* tetragonal Li3UO4 (lithium uranium oxide) [#139]: r²SCAN calculated VBM–CBM gap 1.2 eV
* 2H-NbSe2, +2% axial strain along [11-20] at fixed cross-section: r2SCAN+D3(BJ) calculated VBM–CBM gap 0.0 eV; vs expt.: unstrained NbSe2 (2H, P63/mmc): band gap = 0 eV (a metal, no gap)
* Z phase (NbCrN), ε_biax = +1.6% in the (100) plane: MN12-SX calculated VBM–CBM gap 0.0 eV
* tetragonal Ba2InO3Br [#129]: r²SCAN calculated VBM–CBM gap 2.5 eV
* AsCl5 [C2/m], at 1.5 GPa: r2SCANh calculated VBM–CBM gap 2.2 eV
* rhombohedral CIn4Cl6O [#160]: HSE06 calculated VBM–CBM gap 2.9 eV
* monoclinic In3Ga2As2Sb3 [#8]: LDA calculated VBM–CBM gap 0.0 eV
* tetragonal Sr3In2Cu2O5Se2 [#139]: N12 calculated VBM–CBM gap 0.2 eV